| formula | space group | system | functional | result |
|---|---|---|---|---|
| PbNb₄Ta₄ | Imm2, orthorhombic | - | r²SCAN+rVV10 | volume 18.6 Å³/atom |
| NbTi₃C₂N₂ | Pm, monoclinic | point defect Va_Ti⁰ (site 2 of 4), supercell of 32 atoms | r2SCAN | density of states within about 0.4 eV of the Fermi level 0.287 states/eV per atom |
| GaIn₂Mg₃Ca₃ | P6̄2m, hexagonal | - | PBEsol | volume 25.6 Å³/atom |
| Ni₄RhPd₃As₂P₂ | I4mm, tetragonal | - | PET-OMat-S (machine-learned potential) | shear modulus (Hill average) 26.82 GPa; Young's modulus (Hill average) 76.31 GPa; highest zone-centre vibration of the computed cell 389.9 cm⁻¹; energy of mixing from Rh2Ni2AsP and Pd2Ni2AsP in the P4mm structure 3.397 meV/atom; Poisson's ratio (Hill average) 0.422; longitudinal speed of sound in a polycrystal 4.723 km/s |